{"compound": "Mn substituting for one Ru atom at a depth of 0.3 Å in Ru(10-11)", "method": "rev-vdW-DF2", "height of Mn above the clean surface's top atoms [Å]": -0.29, "displacement of Mn from the lattice site [Å]": 0.03, "distance from Mn to the nearest Ru [Å]": 2.61, "Bader charge of Mn [e]": 0.50, "change in the slab's magnetic moment [μB]": 2.4, "largest displacement of a host atom [Å]": 0.04}